## Na2O (Fm-3m), sheared by +1.5% between the [001] and [110] axes
LDA results
energy relative to the unstrained structure: 0.280 meV atom⁻¹
σ_shear: 0.452 GPa

## W3GeSi5 (Cm), uniaxial [010] strain of +3%, laterally clamped
PBEsol results
energy relative to the unstrained structure: 16.94 meV atom⁻¹
σ_uniaxial (tensile > 0): 12.81 GPa

## Ga3PSb2 (Imm2), biaxial ε_∥ = -2.4%, (010) plane
r2SCAN+rVV10 results
energy relative to the unstrained structure: 13.70 meV atom⁻¹
average in-plane stress (tensile positive): -3.560 GPa

## MgAl (P2/m), uniaxial [001] strain of -0.5%
MEAM (force field) results
energy relative to the unstrained structure: 0.106 meV atom⁻¹
σ_uniaxial (tensile > 0): -0.344 GPa

## In3Ga2P5 (I-4m2), -1.2% uniaxial strain along [100]
GFN1-xTB (tight binding) results
energy relative to the unstrained structure: 0.946 meV atom⁻¹
σ_uniaxial (tensile > 0): -1.029 GPa

## HfTiTa2Si8 (Pm), biaxial ε_∥ = -3.6%, (001) plane
PET-OMAD-S (machine-learned potential) results
energy relative to the unstrained structure: 38.64 meV atom⁻¹
average in-plane stress (tensile positive): -12.11 GPa

## tetrataenite (NiFe), biaxial ε_∥ = +1.2%, (001) plane
MACE-MPA-0 (machine-learned potential) results
energy relative to the unstrained structure: 2.749 meV atom⁻¹
average in-plane stress (tensile positive): 3.104 GPa

## In2Ga2Sb3P (R3m), +3% uniaxial strain along [11-20]
PET-OMAD-S (machine-learned potential) results
energy relative to the unstrained structure: 4.930 meV atom⁻¹
σ_uniaxial (tensile > 0): 1.776 GPa